First-principles data

Co3Ir2 (R-3m) was studied in r2SCAN, where its total magnetic moment per atom equals 1.38 μB/atom.
BaRu(BO3)2 (R-3) was studied in r2SCAN, where its total magnetic moment per atom equals 0.00 μB/atom.
CaNiO(AsO4) (P212121) was studied in r2SCAN+U, where its total magnetic moment per atom equals 0.12 μB/atom.
Within r2SCAN+rVV10, NaCa2PaSe4 (P2/m) is found to have a total magnetic moment per atom of 0.00 μB/atom.
MnNi6Zn5 (Cmmm) was studied in r2SCAN, where its total magnetic moment per atom equals 0.00 μB/atom.
Ti5Ta2FeCo2 (P4/mbm) was studied in r2SCAN, where its total magnetic moment per atom equals 0.03 μB/atom.
Within r2SCAN+U, Li2FeF5 (Cmcm) is found to have a total magnetic moment per atom of 0.00 μB/atom.
ZrCo3B (Pm-3m) was studied in r2SCAN, where its total magnetic moment per atom equals 0.00 μB/atom.
Within r2SCAN+U, Li2CoOF3 (P41) is found to have a total magnetic moment per atom of 0.00 μB/atom.
Eu5Cd2Sb5O (Cmcm) was studied in r2SCAN+rVV10, where its total magnetic moment per atom equals 2.60 μB/atom.
GdCu6 (Pnma) was studied in r2SCAN, where its total magnetic moment per atom equals 0.00 μB/atom.
Within r2SCAN, TaNi15Sb4 (P4/mmm) is found to have a total magnetic moment per atom of 0.12 μB/atom.
Li6V2O7 (P-1) was studied in r2SCAN+U, where its total magnetic moment per atom equals 0.00 μB/atom.
CoNi4 (R-3m) was studied in r2SCAN, where its total magnetic moment per atom equals 0.96 μB/atom.
Ni(N2H4)3(NO3)2 (P-3c1) was studied in r2SCAN+rVV10, where its total magnetic moment per atom equals 0.00 μB/atom.
Within r2SCAN, La3PuO7 (Cmcm) is found to have a total magnetic moment per atom of 0.00 μB/atom.
Within r2SCAN, MgTi5 (Cm) is found to have a total magnetic moment per atom of 0.00 μB/atom.
Within r2SCAN, Cu3Mg(OH)6Cl2 (R-3m) is found to have a total magnetic moment per atom of 0.00 μB/atom.
Within r2SCAN, Cr2Mn4Zn3N3 (C2/c) is found to have a total magnetic moment per atom of 0.00 μB/atom.
K2WF7 (C2/c) was studied in r2SCAN+U, where its total magnetic moment per atom equals 0.10 μB/atom.
Cr5Rh6Pd (Immm) was studied in r2SCAN, where its total magnetic moment per atom equals 0.00 μB/atom.
Within r2SCAN, Ba2MgNbO6 (Fm-3m) is found to have a total magnetic moment per atom of 0.10 μB/atom.
Within r2SCAN+U+rVV10, Ni(UO2)2(PO4)2·12H2O (P-1) is found to have a total magnetic moment per atom of 0.04 μB/atom.
Rb3K3CrBr8 (C2/m) was studied in r2SCAN+U+rVV10, where its total magnetic moment per atom equals 0.27 μB/atom.
Within r2SCAN, EuNiAl9 (P63/mmc) is found to have a total magnetic moment per atom of 0.00 μB/atom.
ScTi3Ga3 (P63/m) was studied in r2SCAN, where its total magnetic moment per atom equals 0.00 μB/atom.
Gd3Zn11 (Immm) was studied in r2SCAN, where its total magnetic moment per atom equals 1.62 μB/atom.
CuSnF6 (C2/c) was studied in r2SCAN+U, where its total magnetic moment per atom equals 0.00 μB/atom.
Within r2SCAN+rVV10, Tl3USb3S8 (R-3m) is found to have a total magnetic moment per atom of 0.00 μB/atom.
Within r2SCAN, CoRh6Ga5 (Immm) is found to have a total magnetic moment per atom of 0.22 μB/atom.
CoInSb (F-43m) was studied in r2SCAN, where its total magnetic moment per atom equals 0.00 μB/atom.
TiSnS2 (P63/mmc) was studied in r2SCAN, where its total magnetic moment per atom equals 0.19 μB/atom.